DFT results

compound & space group & functional & remark & enthalpy of formation [eV atom⁻¹] & expt. \\
\hline
Sc$_2$In$_2$YN$_5$ & R3m, No. 160 & DFT-r2SCAN & - & -1.20 & - \\
Ti$_2$PdAg & Fm-3m, No. 225 & MACE-MPA-0 (machine-learned potential) & - & -0.15 & - \\
ZrNH & F-43m, No. 216 & RPA@r²SCAN & - & -1.17 & - \\
Ir$_3$Zn & Cmmm, No. 65 & DFT-HSE06 & - & -0.08 & - \\
YRhTe & F-43m, No. 216 & TM & - & -1.11 & - \\
TaWTi$_2$Si$_4$ & Pmm2, No. 25 & SevenNet-l3i5 (machine-learned potential) & - & -0.41 & - \\
BeLi2Cl4 & I-42m & PET-OMAD-S (machine-learned potential) & - & -1.70 & BeLi2Cl4 (phase not stated): formation enthalpy -1320 kJ/mol (298 K) \\
MgSn$_3$S$_2$Se$_2$ & R-3m, No. 166 & BEEF-vdW & doubtful: it includes the strain energy of another functional's geometry & -0.65 & - \\